crystal, space group, functional, average electron effective mass [m_0]
LaSc5GaN7, No. 8, PBEsol, 0.30